Calculated properties

At the DFT-r2SCAN level, CrIr (Pnma) shows a formation energy of -0.17 eV per atom. According to DFT-r2SCAN, Sc5RuGa2 (Pbam) has a formation energy of -0.55 eV per atom. At the r2SCAN+rVV10 level, C8H20N10Ni (P21/c) shows a formation energy of -0.18 eV per atom. According to DFT-r2SCAN, CaNiCu4 (P-6m2) has a formation energy of -0.12 eV per atom. At the DFT-r2SCAN level, CuZn2F8 (C2/m) shows a formation energy of -1.95 eV per atom. According to DFT-r2SCAN, Hf6RhSn2 (P-62m) has a formation energy of -0.50 eV per atom. At the DFT-r2SCAN level, CaAg9Bi2 (R-3m) shows a formation energy of -0.05 eV per atom. According to DFT-r2SCAN, Sc4Ir2Pd (R-3m) has a formation energy of -0.98 eV per atom. At the DFT-r2SCAN level, La5Cu19P12 (P-62m) shows a formation energy of -0.61 eV per atom. According to r2SCAN+rVV10, C14H18N12O8Zn (P-1) has a formation energy of -0.33 eV per atom. At the r2SCAN+rVV10 level, CsBaUSe4 (Cmcm) shows a formation energy of -1.70 eV per atom. At the DFT-r2SCAN level, La4IrGe (C2/c) shows a formation energy of -0.66 eV per atom. According to r2SCAN+U, BaYCuCoO5 (P4mm) has a formation energy of -2.32 eV per atom. According to r2SCAN+rVV10, ordered La3SbTe1.5S0.5 (C2/m) has a formation energy of -1.84 eV per atom. At the DFT-r2SCAN level, Zr4PdSi (P4/mcc) shows a formation energy of -0.63 eV per atom. According to r2SCAN+rVV10, AuGeTe2 (Pmm2) has a formation energy of -0.01 eV per atom.